Compound & Space group & Case & Theory & Work function [eV] \\
\hline
InSn2Bi & Pmmn & (001) surface & r2SCAN+rVV10 & 4.1 \\